gas-phase dissociative ionization e⁻ + Ta(NEt)H3 → Ta(NEt)H2 + H⁺ + 2 e⁻ by CCSD(T)//ωB97X-D3(BJ) (remark: not checked against measurements) → thermodynamic energy threshold E_thr at 0 K 17.03 eV
reaction Co(Me-amd)2* → Co(CH3NC(CH3)NCH2)(Me-amd)* + H* on Co(0001), Me-amd: N,N'-dimethylacetamidinate by RPBE//rev-vdW-DF2 (remark: the reactant is unbound in this method, so this means little) → forward barrier E_a,fwd, referenced to the adsorbed reactant 1.00 eV
an O vacancy holding one H in amorphous In-Ga oxide (In:Ga = 1:2), mean over 3 sites with 3 Ga around the site by HSE (remark: a learned potential made the glass; not checked against measurements) → E_a,min of the single hop from H on metal to hydroxyl, q = +1 1.29 eV
F occupying the oxygen site in amorphous 2:1:2 In-Ga-Zn oxide, O site originally coordinated by Ga (1.90 Å) and three Zn (2.05, 2.05 and 2.05 Å) by HISS (remark: a learned potential made the glass; not checked against measurements; one site in one model) → reaction energy for filling the oxygen vacancy with ½F₂ (charge state 0 → +1, Fermi level at the CBM, negative if favorable) -5.08 eV, reaction energy for filling the oxygen vacancy with ½F₂ (charge state +2 → +1, Fermi level at the CBM, negative if favorable) -4.73 eV
α-cristobalite SiO2(101) with 4.9 single silanols per nm², reaction O-H* + VO(OiPr)3 → O-VO(OiPr)2* + iPrOH (first ligand exchange), 1.63 nm² cell by transition-state theory on r2SCAN+rVV10 (remark: this method missed its lab check on barriers) → log10 k_ads→TS (k in s⁻¹) at 100 °C 3.0, log10 k_ads→TS (k in s⁻¹) at 200 °C 4.9, log10 k_ads→TS (k in s⁻¹) at 300 °C 6.1, log10 k_ads→TS (k in s⁻¹) at 400 °C 7.0
reaction HF + SiF(GeH₃)₃ → SiF₂(GeH₃)₂ + GeH₄ in aqueous solution, solutes in molecular (undissociated) form, 1 M in pure water, implicit solvation only by PBE0-D3(BJ)/SMD//B3LYP-D4 (remark: checked against only a few measurements; the continuum hydrates HF too weakly) → Gibbs free energy of reaction at 25 °C -97.6 kJ mol⁻¹
amorphous InZnO_x (In/Zn = 2/1), In atom (bonded to 6 O; 3.01 Å from the defect) at an O vacancy holding one H (charge -1; as H on metal; the missing O was bonded to 3 In; nearest metals In at 1.5 Å, In at 2.1 Å, In at 2.4 Å, Zn at 2.4 Å and In at 3.6 Å) by LAK on r2SCAN geometries (remark: such values missed their lab check, which had only other elements; a learned potential made the glass; it may ionize in a larger cell; metals trap two of the electrons, and in HSE06 such forms are almost never as stable as charge +1; includes a lasting rearrangement of the glass) → ¹¹⁵In NMR quadrupolar coupling parameter C_Q 129 MHz
Mo(110)/MoO₂/Mo(110) heterostructure with bcc Mo and a melt-and-quench MoO₂ layer of about 14 Å, most stable of 3 small samples, stacking sequence given bottom to top, close-packed rows aligned by GGA-PBEsol (remark: the same calculation in r2SCAN missed its lab check; a learned potential made the glass) → minimum rigid work of separation over all cuts 2.61 J/m^2, relaxed work of separation at the weakest rigid cut 1.21 J/m^2, unrelaxed work of separation of the lower Mo/MoO₂ interface 11.15 J/m^2, rigid W_sep between the MoO₂ and the upper Mo 7.02 J/m^2
polar orthorhombic (Pca21) Hf0.5Zr0.5O2 with Y on 6.25% of the cation sites, Sc on 6.25% of the cation sites and compensating vacancies on 3.12% of the O sites, stress-free, one quasi-random Hf14Zr14Y2Sc2O62 cell, uniform polarization reversal through the tetragonal structure by HSE06 on r2SCAN+rVV10 geometries (remark: not checked against measurements; the polar phase is strongly distorted; probably an upper bound) → barrier height for polarization switching 23.1 meV per formula unit
binding of the C₂H₄NO₂⁻ anion to [Fe(C₂H₅NO₂)(OH)(H₂O)₄]²⁺ yielding [Fe(C₂H₄NO₂)₂(H₂O)₂]⁺ + 3 H₂O in water, ligand, in any protonation state: glycinate by PBE0-D3(BJ)/SMD//B3LYP-D4 with 12 explicit outer waters (remark: the same calculation in ωB97M-V/SMD missed its lab check; the method's mean absolute error on like measurements is 2.2 log units) → log10 K_assoc at T = 25 °C 9.0
alpha-Ga2O3 (space group R-3c), C on O's site, charge +4, C relaxed off the site, like an interstitial beside a vacancy by HSE → C–O distance for the 2 nearest O atoms among the neighbors of C and of its initial site 1.31 Å, C–O stretching force constant for the 2 nearest O atoms among the neighbors of C and of its initial site 30.7 eV/Å², C–Ga distance for the 2 nearest Ga atoms among the neighbors of C and of its initial site 2.84 Å, C–Ga stretching force constant for the 2 nearest Ga atoms among the neighbors of C and of its initial site 0.1 eV/Å², distance r(C–Ga) to the 3rd–4th nearest Ga (counting atoms neighbouring C or its initial position) 3.04 Å, C–Ga bond-stretching force constant (3rd to 4th closest Ga atoms among the neighbours of C and of its original site) 0.5 eV/Å²
amorphous InGaZnO4 (cooled at 270 K/ps), Ga atom (with a share of the trapped electrons; neighbours O at 1.89, 1.92, 2.09 and 2.28 Å; nearest metal In at 3.01 Å; 1.72 Å from the defect) at an O vacancy (charge 0; the missing O was bonded to 2 In and 1 Ga; nearest metals Ga at 1.7 Å, In at 2.0 Å, In at 2.5 Å, Zn at 2.9 Å and In at 3.0 Å) by HSE06 ΔSCF on r2SCAN geometries (remark: not checked against measurements; a learned potential made the glass) → Ga 2p core-level binding energy shift relative to the Ga average in the defect-free film -0.18 eV
SiHCl3 adsorbed on bare α-Al2O3(0001), coverage 0.73 per nm², intact by HSE06-D3//r2SCAN+rVV10 (remark: not checked against measurements; at best metastable, as a reacted form is lower in r2SCAN+rVV10; a bond of the surface opens) → E_slab+ads − E_slab − E_ads,free -1.55 eV
monoclinic ZrO₂, vacant O site (Va_O), q = +2, 3-fold coordinated O site, host O–Zr bond lengths 2.05–2.16 Å by r²SCAN → net Bader charge of one oxygen atom located 2.2 Å from the centre of the defect -1.38 e, Zr Bader charge averaged over 3 atoms located 2.3 Å from the center of the defect 2.62 e, net Bader charge of one oxygen atom located 2.4 Å from the centre of the defect -1.32 e, net Bader charge of one oxygen atom located 2.5 Å from the centre of the defect -1.32 e, O Bader charge averaged over 3 atoms located 2.7 Å from the center of the defect -1.31 e, O Bader charge averaged over 3 atoms located 3.0 Å from the center of the defect -1.36 e
single Ru adatom on a 2-ML pseudomorphic Ag film on Ru(0001) by transition-state theory on PBEsol (remark: not checked against measurements; the adatom is metastable, as it's lower once it enters or rearranges the surface; the added element's arrangement is assumed; the prefactor is assumed, and may be tenfold off; only a scale, as the barrier is under 3 kT) → single-path hopping rate in the most favourable direction at 25 °C 7.9e+11 s⁻¹, single-path hopping rate in the most favourable direction at 100 °C 1.5e+12 s⁻¹, single-path hopping rate in the most favourable direction at 250 °C 3.4e+12 s⁻¹, single-path hopping rate in the most favourable direction at 400 °C 5.6e+12 s⁻¹
c-Si, Zn–vacancy pair (Zn_Si–Va_Si), charge -2, spin 1, about C3v symmetry, nucleus: Si with 4 Si at 2.35 to 2.37 Å, 2.37 Å from the atom with the most spin, mean of 6 alike by r2SCAN on HSE06 geometries → site spin magnetisation (Voronoi-cell integration) 0.039 electrons
gas-phase reaction RuO4 → RuO3 + O by PBE0-D3(BJ) → Ru-O bond length to the leaving ligand in the reactant 1.666 Å, total Mayer-Wiberg bond order to the leaving ligand 1.36, relaxed bond stiffness (inverse compliance) of the bond being cleaved 832 N/m, Σq_Bader over the atoms of the leaving ligand, reactant state -0.62 e, D_e to unrelaxed fragments 433 kJ mol⁻¹
O-atom transfer MoO₂Cl₂(g) + CO(g) → MoOCl₂(g) + CO₂(g) by CCSD(T)//ωB97X-D3(BJ) (remark: the same calculation in ωB97M-V missed its lab check on activation energies; its basis overbinds saddles with such heavy atoms, so the barrier is probably too low) → enthalpy of the singlet transition state relative to the separated reactants at 298 K 136.8 kJ mol⁻¹
gas-phase ion-pair formation e⁻ + Ni(CO)2(thf) → Ni(CO)2⁻ + THF⁺ + e⁻, thf: tetrahydrofuran by ωB97M-V//ωB97X-D3(BJ) (remark: not checked against measurements; the double hybrid and the other functionals disagree) → thermodynamic energy threshold E_thr at 0 K 9.48 eV
H/Ge(110) (H-capped everywhere but the reacting site), band of the Si-C stretch of CH3 bonded to Si (mixed with the wag of SiH2 bonded to C and Ge; one mode per cell) at the reacting site after the step SiH3CH3(g) → SiH2CH3* + H* (at two bonded surface atoms (bare Ge and bare Ge)), cell covering 1.4 square nanometres by r2SCAN+rVV10 (remark: the product may have lower forms) → mean length of the bonds involved in the stretch 1.871 Å, Cartesian interatomic force constant along the bond 14.3 eV/Å², band composition (share of the assigned motion) 62 %
a-HfO₂ functionalized with OH at 6.7 groups/nm², S atom (bonded to H and C, and to Hf of the surface) of intact adsorbed MeSH, adsorbate coverage of 0.84 per nm² by r2SCAN ΔSCF on r2SCAN+rVV10 geometries (remark: not checked against measurements; one small patch, and a learned potential made the glass) → core-level S 2p3/2 binding-energy shift (relative to S bonded to H and C in gaseous MeSH) -0.99 eV, initial-state part of the S 2p3/2 shift (relative to S bonded to H and C in gaseous MeSH) 0.69 eV, final-state (screening) part of the S 2p3/2 shift (relative to S bonded to H and C in gaseous MeSH) -1.68 eV
monoclinic (P21/c) Hf0.5Zr0.5O2 with Lu on 6.25% of the cation sites and Ta on 6.25% of the cation sites, stress-free, one quasi-random Hf14Zr14Lu2Ta2O64 cell by r2SCAN+rVV10 (remark: not checked against measurements) → calculated energy band gap (counting any defect levels) 4.0 eV
oxygen interstitial defect in amorphous In-Ga-Zn oxide of metal composition In:Ga:Zn = 1:3:6, charge 0, as a peroxide ion, with O bonded to Zn at 1.96 Å, Zn at 1.98 Å, and O bonded to Zn at 2.01 Å, Zn at 2.07 Å by r²SCAN (remark: a learned potential made the glass) → O–O bond length 1.500 Å, highest harmonic vibrational frequency of the defect atoms (host fixed) 848 cm^-1, mean atoms-in-molecules (AIM) charge of that oxygen -0.70 e
pristine tungsten (110) substrate, surface W atom (bonded to H and 10 W, and to C of the adsorbate; level with the adsorbate-free surface's top heavy atom) beside the adsorbed product of the step AlMe3 → AlMe2* + Me*, adsorbate coverage of 0.88 per nm² by r2SCAN ΔSCF on r2SCAN+rVV10 geometries (remark: its lab check passed, but had no case like this; the product may have lower forms) → W 4f7/2 binding energy (referenced to the Fermi level, calibrated to one measured line) 31.21 eV, W 4f7/2 BE shift from the substrate signal -0.18 eV, initial-state contribution to the W 4f7/2 core-level shift relative to the substrate peak -0.01 eV, screening component of the substrate-referenced tungsten 4f7/2 binding-energy shift -0.17 eV